Simulation summary

Sn diffusion along the coincident-site Ru(0001)/TiN(111) heterointerface (Ti-terminated TiN), matched at 16:13 surface cells, rotated by 13.9°, TiN strained by 0.3% and 0.3% by PBEsol (remark: the same calculation in r2SCAN missed its lab check; an idealized interface) → E<sub>m</sub> of the Sn–vacancy complex on Ru sites, ∥ [2-1-10] 2.54 eV, E<sub>m</sub> of the Sn–vacancy complex on Ru sites, ∥ [01-10] 2.54 eV